Within r²SCAN, BeHF [#2] is found to have an average volume per atom of 10.5 A^3/atom.